DFT results

DFT (r2SCAN) run on tetragonal Ca2Pd3Ga4Si (P-4m2) finished: free-carrier plasma frequency = 5.06 eV, root-mean-square Fermi velocity = 6.77 ×10⁵ m/s, product of electrical resistivity ρ and carrier mean free path λ = 13.3 ×10⁻¹⁶ Ω m², minimum plasma frequency = 2.91 eV, highest plasma frequency ω_p in any direction = 5.85 eV, ρλ product along the best axis = 9.92 ×10⁻¹⁶ Ω m²
r2SCAN+rVV10 run on Sr4AlBi4 (P42/nmc) finished: free-carrier plasma frequency = 1.72 eV, root-mean-square Fermi velocity = 2.85 ×10⁵ m/s, product of electrical resistivity ρ and carrier mean free path λ = 52.1 ×10⁻¹⁶ Ω m², minimum plasma frequency = 1.66 eV, highest plasma frequency ω_p in any direction = 1.75 eV, ρλ product along the best axis = 50.5 ×10⁻¹⁶ Ω m²
DFT (r2SCAN) run on orthorhombic Sc2HfCo (Cmcm) finished: free-carrier plasma frequency = 2.06 eV, root-mean-square Fermi velocity = 2.30 ×10⁵ m/s, product of electrical resistivity ρ and carrier mean free path λ = 29.8 ×10⁻¹⁶ Ω m², minimum plasma frequency = 1.07 eV, highest plasma frequency ω_p in any direction = 2.98 eV, ρλ product along the best axis = 15.1 ×10⁻¹⁶ Ω m²
DFT (r2SCAN) run on tetragonal Pd2Pt4In2B (I4/mmm) finished: free-carrier plasma frequency = 3.98 eV, root-mean-square Fermi velocity = 5.58 ×10⁵ m/s, product of electrical resistivity ρ and carrier mean free path λ = 18.4 ×10⁻¹⁶ Ω m², minimum plasma frequency = 3.64 eV, highest plasma frequency ω_p in any direction = 4.59 eV, ρλ product along the best axis = 13.6 ×10⁻¹⁶ Ω m²
DFT (r2SCAN) run on orthorhombic Zr2RhCu (Amm2) finished: free-carrier plasma frequency = 3.38 eV, root-mean-square Fermi velocity = 3.05 ×10⁵ m/s, product of electrical resistivity ρ and carrier mean free path λ = 14.6 ×10⁻¹⁶ Ω m², minimum plasma frequency = 3.13 eV, highest plasma frequency ω_p in any direction = 3.54 eV, ρλ product along the best axis = 12.8 ×10⁻¹⁶ Ω m²
DFT (r2SCAN) run on Y2Ni6Ga (C2/m) finished: free-carrier plasma frequency = 2.98 eV, root-mean-square Fermi velocity = 3.06 ×10⁵ m/s, product of electrical resistivity ρ and carrier mean free path λ = 18.0 ×10⁻¹⁶ Ω m², minimum plasma frequency = 2.63 eV, highest plasma frequency ω_p in any direction = 3.45 eV, ρλ product along the best axis = 13.9 ×10⁻¹⁶ Ω m²
DFT (r2SCAN) run on Ho2Cu2In (P4/mbm) finished: free-carrier plasma frequency = 3.92 eV, root-mean-square Fermi velocity = 3.94 ×10⁵ m/s, product of electrical resistivity ρ and carrier mean free path λ = 13.8 ×10⁻¹⁶ Ω m², minimum plasma frequency = 3.23 eV, highest plasma frequency ω_p in any direction = 5.01 eV, ρλ product along the best axis = 9.39 ×10⁻¹⁶ Ω m²
DFT (r2SCAN) run on LaNiIr2 (R-3m) finished: free-carrier plasma frequency = 2.83 eV, root-mean-square Fermi velocity = 2.82 ×10⁵ m/s, product of electrical resistivity ρ and carrier mean free path λ = 18.5 ×10⁻¹⁶ Ω m², minimum plasma frequency = 2.54 eV, highest plasma frequency ω_p in any direction = 2.97 eV, ρλ product along the best axis = 16.9 ×10⁻¹⁶ Ω m²
DFT (r2SCAN) run on cubic RuIrZnGe (F-43m) finished: free-carrier plasma frequency = 6.58 eV, root-mean-square Fermi velocity = 9.30 ×10⁵ m/s, product of electrical resistivity ρ and carrier mean free path λ = 10.8 ×10⁻¹⁶ Ω m²
DFT (r2SCAN) run on orthorhombic PdPt6Sb2 (Immm) finished: free-carrier plasma frequency = 4.46 eV, root-mean-square Fermi velocity = 4.96 ×10⁵ m/s, product of electrical resistivity ρ and carrier mean free path λ = 13.5 ×10⁻¹⁶ Ω m², minimum plasma frequency = 2.94 eV, highest plasma frequency ω_p in any direction = 5.55 eV, ρλ product along the best axis = 9.73 ×10⁻¹⁶ Ω m²
DFT (r2SCAN) run on orthorhombic CaYIr2Al (Imm2) finished: free-carrier plasma frequency = 3.90 eV, root-mean-square Fermi velocity = 4.85 ×10⁵ m/s, product of electrical resistivity ρ and carrier mean free path λ = 16.7 ×10⁻¹⁶ Ω m², minimum plasma frequency = 3.00 eV, highest plasma frequency ω_p in any direction = 5.00 eV, ρλ product along the best axis = 11.0 ×10⁻¹⁶ Ω m²
r2SCAN+rVV10 run on rhombohedral SrCaPdAl (R3m) finished: free-carrier plasma frequency = 4.19 eV, root-mean-square Fermi velocity = 5.47 ×10⁵ m/s, product of electrical resistivity ρ and carrier mean free path λ = 16.6 ×10⁻¹⁶ Ω m², minimum plasma frequency = 3.70 eV, highest plasma frequency ω_p in any direction = 4.42 eV, ρλ product along the best axis = 15.5 ×10⁻¹⁶ Ω m²
DFT (r2SCAN) run on orthorhombic Ba2Au3Bi (Fmmm) finished: free-carrier plasma frequency = 2.65 eV, root-mean-square Fermi velocity = 5.01 ×10⁵ m/s, product of electrical resistivity ρ and carrier mean free path λ = 43.7 ×10⁻¹⁶ Ω m², minimum plasma frequency = 0.90 eV, highest plasma frequency ω_p in any direction = 3.22 eV, ρλ product along the best axis = 29.0 ×10⁻¹⁶ Ω m²
DFT (r2SCAN) run on tetragonal ZrIrPdGa (I-4m2) finished: free-carrier plasma frequency = 1.79 eV, root-mean-square Fermi velocity = 3.32 ×10⁵ m/s, product of electrical resistivity ρ and carrier mean free path λ = 56.8 ×10⁻¹⁶ Ω m², minimum plasma frequency = 1.62 eV, highest plasma frequency ω_p in any direction = 2.09 eV, ρλ product along the best axis = 38.6 ×10⁻¹⁶ Ω m²
DFT (r2SCAN) run on tetragonal Ca2Ir3PdSi4 (P-4m2) finished: free-carrier plasma frequency = 3.99 eV, root-mean-square Fermi velocity = 4.19 ×10⁵ m/s, product of electrical resistivity ρ and carrier mean free path λ = 14.2 ×10⁻¹⁶ Ω m², minimum plasma frequency = 2.44 eV, highest plasma frequency ω_p in any direction = 4.57 eV, ρλ product along the best axis = 11.3 ×10⁻¹⁶ Ω m²
DFT (r2SCAN) run on rhombohedral CaMg2CuAu4 (R-3m) finished: free-carrier plasma frequency = 5.32 eV, root-mean-square Fermi velocity = 8.39 ×10⁵ m/s, product of electrical resistivity ρ and carrier mean free path λ = 15.5 ×10⁻¹⁶ Ω m², minimum plasma frequency = 3.72 eV, highest plasma frequency ω_p in any direction = 5.96 eV, ρλ product along the best axis = 12.7 ×10⁻¹⁶ Ω m²